Simulation summary

TiH (space group Fm-3m, no. 225)
functional: DFT (r2SCAN)
density: 4.07 g/cm^3
decomposition energy (negative if stable): 58 meV atom⁻¹
cohesive energy (E_coh): 3.87 eV atom⁻¹
DOS at the Fermi level: 0.54 per eV per atom

BaSm2O4 (space group Pnma, no. 62)
functional: r2SCAN+rVV10
G-modulus: 57 GPa
Young's modulus: 146 GPa

MgTiSeCl3 (space group P3m1, no. 156)
functional: r2SCAN+U+rVV10
density: 3.15 g/cm^3

SrCuO3 (space group Pm-3m)
functional: DFT (r2SCAN)
density: 5.88 g/cm^3
cohesive energy (E_coh): 4.37 eV atom⁻¹
DOS at the Fermi level: 0.506 per eV per atom

LiCa3VO5 (space group C2)
functional: r2SCAN+U
V/N: 12.2 A^3/atom

HfRu11 (space group P-62m)
functional: DFT (r2SCAN)
magnetic moment per atom: 0.00 μB per atom

Na7NbSiSe8 (space group P-4, no. 81)
functional: DFT (r2SCAN)
density: 3.38 g/cm^3
decomposition energy (negative if stable): 38 meV atom⁻¹
cohesive energy (E_coh): 3.40 eV atom⁻¹

MgV2O5 (space group Cmcm)
functional: r2SCAN+rVV10
magnetic moment per atom: 0.00 μB per atom